Compound	Symmetry	System	Theory	Remark	Result
wurtzite GaN with Y on 33.3% of the cation sites	-	(0001) film at +2% biaxial strain, one quasi-random Ga32Y16N48 cell, uniform polarization reversal through the layered hexagonal structure	GGA-PBEsol	-	spontaneous polarization (half the charge switched along c) 95.2 μC/cm²
Sn_2/α-cristobalite SiO2(101), F coverage 4.9 per nm²	-	prior to any reaction with the substrate	GGA-PBEsol	the same calculation in r2SCAN+rVV10 missed its lab check; the flat form isn't level	energy of the heaped or upright form less the flat-lying form -0.01 eV
Zr3Cu2Zn	Fd-3m	at the r2SCAN equilibrium geometry	PBEsol + Boltzmann transport with a constant relaxation time	the same calculation in r2SCAN missed its lab check on Hall coefficients for a constant mean free path	ordinary weak-field Hall coefficient at 295 K (negative if electron-like) 0.561 ×10⁻¹⁰ m³/C
amorphous Al2O3 with 7.2 OH per nm²	-	C atom (bonded to 2 H, C and S) of intact adsorbed EtSH, coverage 0.90 per nm²	PBEsol ΔSCF on r²SCAN+rVV10 geometries	its lab check passed, but had no case like this; one small patch, and a learned potential made the glass; the surface is metastable, as it has a lower form	core-level C 1s binding energy (from the vacuum level of the adsorbate-free surface, calibrated to one measured line) 291.21 eV
gaseous Ge(O)H2	-	name: dihydridooxogermanium	r²SCAN-D4//ωB97X-D3(BJ)	not checked against measurements; the ion is at best metastable	adiabatic ionization energy 9.75 eV
pair of neutral Br and Sn atoms in vacuum	-	lowest-energy state found, with respect to the isolated atoms	scalar-relativistic CCSD(T)	not checked against measurements	interaction energy (0.4 Å apart) 5009.3 eV; interaction energy (0.45 Å apart) 3524.0 eV; interaction energy (0.5 Å apart) 2549.5 eV; interaction energy (0.6 Å apart) 1447.3 eV; interaction energy (0.7 Å apart) 875.0 eV; interaction energy (0.8 Å apart) 535.0 eV
the reaction CH2CC* → CHCC* + H* on Al/Rh-terminated RhAl(110)	-	-	harmonic transition-state theory on r²SCAN+rVV10//rev-vdW-DF2	the same calculation in rev-vdW-DF2 missed its lab check on barriers	log10 of the forward rate constant in s⁻¹ (200 °C) 2.1; log10 of the forward rate constant in s⁻¹ (300 °C) 4.0; log10 of the forward rate constant in s⁻¹ (400 °C) 5.4; log10 of the backward rate constant in s⁻¹ (300 °C, per site at unit coverages) 6.0
the reaction Ni(EtCp)2* + H* → Ni(EtCp)* + EtCpH* on Ni/Si-terminated NiSi(111)	-	EtCpH: 1-ethylcyclopentadiene	RPBE//rev-vdW-DF2	this method puts whole depositions too far uphill	reaction energy (each species adsorbed separately) -1.59 eV
pristine W(110)	-	MoCl5 adsorbed on a full inhibitor layer of butanoic acid (bound by nPrCOOH → C4H7O* + O* + ½ H2; 4.0 per nm²), cell footprint 1.48 nm², gas pressure set to 10 Pa	transition-state theory on r²SCAN+rVV10	not checked against measurements; with estimated vibrations	log10 of the equilibrium fractional coverage by the intact molecule, ignoring reactions (400 °C) -1.3
bare Ru(0001) vs. methylated amorphous SiO2 standing in for SiOCH, σ(Si-CH3) = 2.8 nm⁻², σ(OH) = 1.4 nm⁻²	-	initial uptake of bis(ethylcyclopentadienyl)ruthenium after the inhibitor 1,2,4-triazole (100 Pa; a layer with a one-molecule gap in each cell wherever it stays), precursor supplied at 10 Pa	transition-state theory on r²SCAN+rVV10 (no better than guessing on published processes)	this method missed its lab check on sticking probabilities; first steps on ideal surfaces, not a film's selectivity; one patch of a glass that a learned potential made; the slab may have a lower form; this approach missed its lab check on selectivity; uptake on Ru(0001) may be too high; uptake on SiOCH may be too high	log10 of the uptake rate on Ru(0001) over that on SiOCH (250 °C) 18.6; log10 of the uptake rate on Ru(0001) over that on SiOCH (350 °C) 15.6
nitrogen substituting for oxygen in amorphous indium gallium zinc oxide (In:Ga:Zn = 2:2:1)	-	site: O, original coordination: 3 In (2.04, 2.06, 2.07 Å), Fermi level: CBM, reference states: ½N2 and ½O2	HSE06 hybrid DFT	a learned potential made the glass; not checked against measurements, and a related check on crystals missed; a single hole may be bound too weakly; one site in one model	formation energy (charge 0) 4.86 eV
the gas-phase reaction SiH(NMe2)3 → SiH2(NMe2)2 + MeN=CH2	-	-	ωB97M-V//PBE0-D3(BJ)	not checked against measurements	reaction enthalpy at 298 K 166.4 kJ/mol; Gibbs energy of reaction at 298 K and 1 bar 113 kJ/mol; Gibbs energy of reaction at 500 K and 1 bar 76 kJ/mol; Gibbs energy of reaction at 700 K and 1 bar 39 kJ/mol
MoN	Pnma	Cu migration by the vacancy mechanism, on Mo's site, paired with a vacancy of Mo, axes b < c < a	r2SCAN meta-GGA	not checked against measurements; the perfect host can distort, which makes this less sure; a structure wasn't relaxed in its final electronic state; activation energies built on it missed their lab check	migration barrier (along [010]) 2.55 eV; upper bound on the migration barrier (within the (100) plane) 2.88 eV; upper bound on the migration barrier (in all three dimensions) 3.12 eV; top of the highest hop in which the guest moves (above the lowest guest-vacancy pair) 2.55 eV
wurtzite ZnO with Be on 50% of the cation sites	-	stress-free, one quasi-random Zn24Be24O48 cell	HSE06 hybrid DFT	this method missed its lab check	calculated band gap (counting any defect levels) 4.34 eV
dissociative electron attachment to gas-phase SnH2(py) yielding SnH2⁻ and pyridine	-	py: pyridine	ωB97M-V//ωB97X-D3(BJ)	not checked against measurements	thermochemical threshold energy at 0 K -0.23 eV
Si	-	N–N defect pair (N_Si–N_i), charge 0, C2 symmetry, local vibrational mode: the 3rd highest of 4, shared by the defect's N and N	PBEsol at r²SCAN's lattice	-	harmonic wavenumber (64-site cell, one k-point) 717 cm-1
Ge(100)-(2×1), with one OH and one H on each dimer, and every OH on the same side of the row	-	band of the antisymmetric C-H stretch of CH3 bonded to N (the 2nd highest in wavenumber of 3 such; one mode per cell) at the reacting site after the step O-H* + Hf(NEtMe)4 → O-Hf(NEtMe)3* + HNEtMe, 1.3 nm² cell	r²SCAN+rVV10	not checked against measurements; this method's intensities are noisy on Si and Ge, and weak ones by twofold or more; the product may have lower forms	infrared intensity (per cell, field normal to the surface) 0.2 km/mol
gas-phase EI fragmentation ScCl3(OH2) + e⁻ → [ScCl2(OH2)]⁺ + Cl + 2e⁻	-	-	CCSD(T)//ωB97X-D3(BJ)	not checked against measurements	thermochemical threshold energy at 0 K 11.58 eV
Al occupying Ru sites at an asymmetric grain boundary in CsCl-type RuAl (Σ = 27, misorientation 35.4°, boundary planes (1 -4 1) and (-11 -4 5))	-	lowest-energy of the configurations sampled, 1.77 antisite atoms nm⁻²	r2SCAN meta-GGA	not checked against measurements	segregation energy from a substitutional site in bulk RuAl (negative if bound) (mean per antisite atom) -1.11 eV
Si–Si bond oxidation by H2O2 in water (SiH2(OH)-Si(GeH3)3 cluster model of SiGe)	-	with 3 extra water molecules treated explicitly, 1 mol L⁻¹ etchant, oxidation via a multistep mechanism	PBE0-D3(BJ)/SMD//B3LYP-D4	this method missed its lab check; the change with temperature is unreliable	log10 of the Eyring rate per bond in s⁻¹ (80 °C, 1 mol/L of etchant) -1.4
In2O3(111) (bixbyite, Ia-3, fluorinated surface, 3.4 F/nm²)	-	ligand transfer F* + SOCl2 → Cl* + SOFCl, which hands Cl to a top In atom (originally bonded to 3 O and 3 F), 1.78 nm^2 surface supercell	transition-state theory on rev-vdW-DF2//r²SCAN+rVV10	r2SCAN+rVV10 missed its lab check on barriers; a higher saddle may lie on the way; the barrier may be largely the molecule's release from another site; the products lie above the transition state	log10 of the rate of crossing the barrier in s⁻¹ (from the gas at 1 Torr, per free site, 150 °C) -6.8; log10 of the rate of crossing the barrier in s⁻¹ (from the gas at 1 Torr, per free site, 250 °C) -5.4; log10 of the rate of crossing the barrier in s⁻¹ (from the gas at 1 Torr, per free site, 350 °C) -4.5; log10 of the rate constant of crossing the barrier in s⁻¹ (from the adsorbed state, 150 °C) -2.4; log10 of the rate constant of crossing the barrier in s⁻¹ (from the adsorbed state, 250 °C) 0.4; log10 of the rate constant of crossing the barrier in s⁻¹ (from the adsorbed state, 350 °C) 2.4
α-GeTe	-	Sb at the Te position	r²SCAN+rVV10 with HSE06 band edges	this method missed its lab check	highest stable charge 0.00 e; lowest stable charge -1 e
gas-phase EI fragmentation pathway WF3(NH2) + e⁻ → [WF3]⁺ + NH2 + 2e⁻	-	-	ωB97M-V//ωB97X-D3(BJ)	not checked against measurements; a ground state's spin is unsure; spin-contaminated	thermochemical threshold energy at 0 K 12.18 eV
bare Rh(111) surface	-	surface Rh atom (bonded to H and 9 Rh, and to Al of the adsorbate; 0.1 Å above the adsorbate-free surface's top heavy atom) beside reacted AlHMe2 (split into C2H6Al (on Rh) and H (on Rh)), coverage = 1.01/nm2	r²SCAN ΔSCF on r²SCAN+rVV10 geometries	its lab check passed, but had no case like this; other products may be lower	core-level Rh 3d5/2 binding energy (from the Fermi level, calibrated to one measured line) 306.91 eV; core-level Rh 3d5/2 binding-energy shift (relative to the substrate's own line) -0.31 eV; initial-state part of the Rh 3d5/2 shift (relative to the substrate's own line) -0.51 eV; final-state (screening) part of the Rh 3d5/2 shift (relative to the substrate's own line) 0.20 eV